Calculated properties

crystal  space group  functional  result
0.8 µm of AlAs, doped to 1e15 cm⁻³  -  PBEsol  mixing energy relative to the binary end members 0.0 meV/atom
sodium cyanamide  C2/m, no. 12  r2SCAN  volumetric mass density 2.24 g/cm³; energy above the convex hull of competing phases -161 meV/atom; cohesive energy (E_coh) 4.45 eV/atom